Calculated properties

BaCa2MgCd5AsP5 [Cm] by DD-r²SCANH with spin-orbit coupling -> computed band gap 1.75 eV
TlAl3As4 [I-42m] by r²SCAN+rVV10 -> V/N 24.2 Å3/atom
Li3NiIr5Zn [Cm] by DFT (PBEsol) -> density 14.08 g cm⁻³, ΔE vs. competing phases 25 meV atom⁻¹, density of states at the Fermi energy 0.67 per eV per atom
Re2Al3Si [P4mm] by r²SCAN, Reuss's bound at 300 K -> r2SCAN Reuss-averaged bulk modulus at 300 K 198.4 GPa
LiCu2O3 [Pmmn] by r2SCAN meta-GGA -> compression modulus 83 GPa
Pb2Bi2O7 [Cc] by HSE06 hybrid DFT -> computed Eg (direct) 1.71 eV
ZnGaAlGeAs4 [I-4] by r2SCAN meta-GGA -> compression modulus 72 GPa
VWFeCoSi2 [Pmc2_1] by DFT (PBEsol) -> shear modulus G 125 GPa, modulus of elasticity 323 GPa